{"compound": "TiN(111), with a full layer of O in the places of the next N, and H on one O in three", "system": "surface Ti atom (bonded to 3 O, and to 2 F of the adsorbate; 1.0 Å above the adsorbate-free surface's top heavy atom) beside reacted XeF2 (split into Xe (with no bond to the surface) and 2 × F (on Ti)), coverage 1.08 per nm²", "method": "RPBE ΔSCF on r²SCAN+rVV10 geometries", "remark": "its lab check passed, but had no case like this; an idealized termination; its calibration, in a metal, may not carry over; other products may be lower", "Ti 2p3/2 core-level binding energy relative to EF (calibrated against one experimental peak) [eV]": 456.35}
{"compound": "TiN(001)/a-HfO2/TiN(001) stack with 5.2 extra O atoms per nm²", "system": "Ti atom (bonded to 5 O at 1.80 to 2.22 Å and 1 N at 2.29 Å; 3.4 Å from the defect's centre; 2.1 Å into the amorphous HfO2 from the electrode's outer plane) at Cl on N's site (in the electrode's outer plane) in a stack", "method": "LAK ΔSCF on r²SCAN geometries", "remark": "atoms' shifts narrowly missed their lab check; one small model of the interface; the stack has a lower, rebuilt form; includes a wider rearrangement of the stack; atoms move off their sites; a final state screened by an electron from the metal, up to 1 eV under the poorly screened one", "Ti 2p3/2 core-level binding energy referenced to EF and calibrated against one experimental peak [eV]": 456.69, "Ti 2p core-level shift (CLS) referenced to the mean binding energy within the electrode in the absence of the defect [eV]": 1.76}
{"compound": "TiSi2(001) (Strukturbericht C54, clean surface)", "system": "surface Ti atom (bonded to 8 Si, and to O of the adsorbate; level with the adsorbate-free surface's top heavy atom) beside intact adsorbed H2O, 0.64 nm⁻² coverage", "method": "r²SCAN ΔSCF on r²SCAN+rVV10 geometries", "remark": "its lab check passed, but had no case like this; the thin slab distorts; the surface is metastable, as it has a lower form; its calibration, in a metal, may not carry over", "Ti 2p3/2 core-level binding energy relative to EF (calibrated against one experimental peak) [eV]": 454.01}
{"compound": "TiO2(001) (anatase, clean surface)", "method": "r²SCAN ΔSCF on r²SCAN+rVV10 geometries", "remark": "the real surface's full reconstruction is left out; the substrate's Ti line converged slowly; its calibration, in a metal, may not carry over", "BE(Ti 2p3/2) relative to E_vac for interior atoms ~4 Å beneath the surface (single-line experimental calibration) [eV]": 462.88}
{"compound": "pristine iridium (111) substrate", "system": "Ti atom (in Cl2Ti; bonded to 2 Cl, and to 4 Ir of the surface) of the adsorbed product of the step TiCl3* → TiCl2* + Cl* (earlier: TiCl4 dissociates at its bond to Cl), 0.98 nm⁻² coverage", "method": "PBEsol ΔSCF on r²SCAN+rVV10 geometries", "remark": "its lab check passed, but had no case like this; its calibration, in a metal, may not carry over; the product may have lower forms; less sure for a transition metal in a compound", "Ti 2p3/2 core-level binding energy relative to EF (calibrated against one experimental peak) [eV]": 454.66}
{"compound": "TiN(001)/a-ZrO2/TiN(001) stack with 5.2 extra O atoms per nm²", "system": "Ti atom (bonded to 2 O at 1.88 to 1.90 Å and 5 N at 2.17 to 2.58 Å; 0.4 Å outside the electrode's outer plane) in a stack", "method": "r²SCAN ΔSCF", "remark": "atoms' shifts narrowly missed their lab check; one small model of the interface", "Ti 2p3/2 core-level binding energy referenced to EF and calibrated against one experimental peak [eV]": 456.32, "XPS binding-energy shift of Ti 2p referenced to the average line in the electrode's interior [eV]": 1.24}
{"compound": "amorphous layers of HfO2 and SiO2 between TiN(001) contacts with 1.7 × 10¹⁴ cm⁻² of additional oxygen", "system": "mean line of the regular Ti atoms inside the electrode in a stack", "method": "PBEsol ΔSCF on r²SCAN geometries", "remark": "one small model of the interface", "Ti 2p3/2 core-level binding energy referenced to EF and calibrated against one experimental peak [eV]": 455.57}
{"compound": "(0001) surface of β-Si3N4 with NH2 and NH coverages of 6.0 and 6.0 nm⁻²", "system": "Ti atom (in C4H14N3Ti; bonded to 3 N, and to N of the surface) of the adsorbed product of the step N-Ti(NMe2)3* + NH3 → N-Ti(NH2)(NMe2)2* + HNMe2 (earlier: Ti(NMe2)4 binds at N-H and loses NMe2 as HNMe2), 0.67 nm⁻² coverage", "method": "PBEsol ΔSCF on r²SCAN+rVV10 geometries", "remark": "its lab check passed, but had no case like this; its calibration, in a metal, may not carry over; the product may have lower forms; less sure, as electrons probably drifted into a level that the hole pulls down; less sure for a transition metal in a compound", "EB(Ti 2p3/2) (adsorbate-free surface E_vac = 0, calibrated to one experimental line) [eV]": 459.72}
{"compound": "Ti3AlC(001)–amorphous HfO2–Ti3AlC(001) junction", "system": "Ti atom (bonded to 1 O at 1.99 Å, 1 C at 2.10 Å and 3 Al at 2.75 to 3.11 Å; in the electrode's outer plane) in a stack", "method": "r²SCAN ΔSCF", "remark": "atoms' shifts narrowly missed their lab check; one small model of the interface; the stack's own moments are left out", "Ti 2p3/2 core-level binding energy referenced to EF and calibrated against one experimental peak [eV]": 454.76, "XPS binding-energy shift of Ti 2p referenced to the average line in the electrode's interior [eV]": 0.53}
{"compound": "TiN(001)/a-SiO2/TiN(001) stack with 1.7 extra O atoms per nm²", "system": "Ti atom (bonded to 5 N at 2.02 to 2.12 Å; 2.2 Å into the electrode from the electrode's outer plane) in a stack", "method": "r²SCAN ΔSCF", "remark": "atoms' shifts narrowly missed their lab check; one small model of the interface", "Ti 2p3/2 core-level binding energy referenced to EF and calibrated against one experimental peak [eV]": 454.89, "XPS binding-energy shift of Ti 2p referenced to the average line in the electrode's interior [eV]": -0.20}
{"compound": "gaseous titanium tetrafluoride (TiF4)", "system": "Ti atom (bonded to 4 F), gas phase, single molecule", "method": "HSE06 ΔSCF on r²SCAN+rVV10 geometries", "remark": "its calibration, in a metal, may not carry over; less sure for a transition metal in a compound", "Ti 2p3/2 BE (vs. E_vac, one-point calibration to experiment) [eV]": 467.63}
{"compound": "TiN(001)–amorphous Ta2O5–TiN(001) junction", "system": "Ti atom (bonded to 6 N at 2.10 to 2.14 Å; 4.2 Å into the electrode from the electrode's outer plane) in a stack", "method": "LAK ΔSCF on r²SCAN geometries", "remark": "atoms' shifts narrowly missed their lab check; one small model of the interface", "Ti 2p3/2 core-level binding energy referenced to EF and calibrated against one experimental peak [eV]": 454.97, "XPS binding-energy shift of Ti 2p referenced to the average line in the electrode's interior [eV]": -0.02}
{"compound": "hydroxylated alpha-phase Al2O3 (0001) with 15.3 × 10¹⁴ bridging OH groups per cm²", "system": "Ti atom (bonded to 4 O, and to O of the surface) of intact adsorbed Ti(OiPr)4, 0.73 nm⁻² coverage", "method": "PBEsol ΔSCF on r²SCAN+rVV10 geometries", "remark": "its lab check passed, but had no case like this; its calibration, in a metal, may not carry over; less sure, as electrons probably drifted into a level that the hole pulls down; less sure for a transition metal in a compound", "EB(Ti 2p3/2) (adsorbate-free surface E_vac = 0, calibrated to one experimental line) [eV]": 461.65}